First-principles data

With r²SCAN+rVV10, we obtain for an Al atom (bonded to C and 2 Cl, and to O of the surface) of intact adsorbed AlMeCl2 on α-cristobalite SiO2(101) with 4.9 single silanols per nm² (coverage 0.61 per nm²) a d(Al–C) of 1.93 Å, a distance from Al to its nearest bonded Cl neighbour of 2.14 Å, a longest Al–Cl bond of 2.18 Å, a distance from adsorbate Al to the bonded surface O atom of 1.89 Å and a height above the topmost non-hydrogen atom of the adsorbate-free surface of 1.8 Å.
Calculations on an O atom (bonded to 3 Ga; 2.23 Å from the defect) at an O vacancy holding one H (charge -1; as H on metal; the missing O was bonded to 3 Ga; nearest metals Ga at 1.5 Å, Ga at 1.6 Å, Ga at 2.1 Å, Ga at 2.7 Å and Ga at 3.4 Å) in a-InGaZnO (In:Ga:Zn = 1:4:1) with r²SCAN (remark: not checked against measurements; a learned potential made the glass; metals trap two of the electrons, and in HSE06 such forms are almost never as stable as charge +1; without the cell's charged background, about 0.2 eV higher per unit of positive charge; with the core hole its sign may differ) yield an initial-state O 1s core-level shift (CLS) from the mean O binding energy in the defect-free film of -0.54 eV and an initial-state O 1s core-level shift (CLS) from the same atom's binding energy in the pristine structure of -0.12 eV.